wurtzite-structure ZnO with 50% of its cation sites occupied by Cd, stress-free, Zn24Cd24O48 SQS supercell, one configuration / r2SCAN+rVV10 (remark: not checked against measurements; the gap is narrow, which makes responses unsure) / longitudinal bulk acoustic wave velocity along the c axis, open circuit: 5.20 km/s
wurtzite Al0.75Sc0.25N with Y on 8.33% of the cation sites, (0001) film at +2% biaxial strain, one quasi-random Al32Sc12Y4N48 cell / r2SCAN+rVV10 (remark: not checked against measurements) / longitudinal bulk acoustic wave velocity along the c axis, open circuit: 8.47 km/s
wurtzite-structure GaN with 25% of its cation sites occupied by Er, stress-free, Ga36Er12N48 SQS supercell, one configuration / r²SCAN (remark: not checked against measurements) / longitudinal bulk acoustic wave velocity along the c axis, open circuit: 6.21 km/s
wurtzite-phase Al0.67Sc0.33N in which arsenic occupies 4.17% of the anion positions, stress-free, Al32Sc16N46As2 SQS supercell, one configuration / r2SCAN+rVV10 / longitudinal bulk acoustic wave velocity along the c axis, open circuit: 8.93 km/s
wurtzite-structure GaN with 6.25% of its cation sites occupied by B, stress-free, Ga45B3N48 SQS supercell, one configuration / r2SCAN+rVV10 (remark: not checked against measurements) / longitudinal bulk acoustic wave velocity along the c axis, open circuit: 8.33 km/s
wurtzite-structure Al0.67Sc0.33N with 16.7% of its cation sites occupied by La, (0001) film, in-plane biaxial strain +2%, a single quasi-random Al24Sc16La8N48 configuration / LDA (remark: not checked against measurements) / longitudinal bulk acoustic wave velocity along the c axis, open circuit: 7.05 km/s
sodium- and yttrium-codoped wurtzite ZnO, with 4.17% and 4.17% of cation sites occupied, respectively, stress-free, Zn44Na2Y2O48 SQS supercell, one configuration / r²SCAN (remark: not checked against measurements) / longitudinal bulk acoustic wave velocity along the c axis, open circuit: 6.16 km/s
Ge-substituted wurtzite Al0.75Sc0.25N (cation-site fraction 6.25%) with compensating cation vacancies (cation-site fraction 2.08%), stress-free, Al32Sc12Ge3N48 SQS supercell, one configuration / GGA-PBEsol / longitudinal bulk acoustic wave velocity along the c axis, open circuit: 8.65 km/s
lithium- and boron-codoped wurtzite ZnO, with 8.33% and 8.33% of cation sites occupied, respectively, stress-free, Zn40Li4B4O48 SQS supercell, one configuration / r²SCAN (remark: not checked against measurements) / longitudinal bulk acoustic wave velocity along the c axis, open circuit: 6.34 km/s
magnesium- and titanium-codoped wurtzite GaN, with 8.33% and 8.33% of cation sites occupied, respectively, (0001) film, in-plane biaxial strain +2%, a single quasi-random Ga40Mg4Ti4N48 configuration / r²SCAN (remark: not checked against measurements) / longitudinal bulk acoustic wave velocity along the c axis, open circuit: 7.57 km/s
magnesium- and silicon-codoped wurtzite AlN, with 16.7% and 16.7% of cation sites occupied, respectively, (0001) film, in-plane biaxial strain +1%, a single quasi-random Al32Mg8Si8N48 configuration / r2SCAN+rVV10 (remark: not checked against measurements) / longitudinal bulk acoustic wave velocity along the c axis, open circuit: 10.52 km/s
wurtzite AlN with Ca on 4.17% of the cation sites and Zr on 4.17% of the cation sites, stress-free, one quasi-random Al44Ca2Zr2N48 cell / GGA-PBEsol / longitudinal bulk acoustic wave velocity along the c axis, open circuit: 9.93 km/s